Q: What does DFT-r2SCAN give for PbSn<sub>4</sub>SeTe<sub>4</sub> (space group #107) (+3% (100) biaxial strain, out-of-plane dimension fixed)?
A: The elastic strain energy is 12.17 meV/atom and the ⟨σ<sub>∥</sub>⟩ (tension positive) is 1.876 GPa.

Task: estimate the DFT-r2SCAN result for β-HfMo<sub>2</sub>O<sub>8</sub> (+1.5% uniaxial deformation along [100]).
Answer: elastic strain energy 0.888 meV/atom and uniaxial stress (+ tensile, − compressive) 1.486 GPa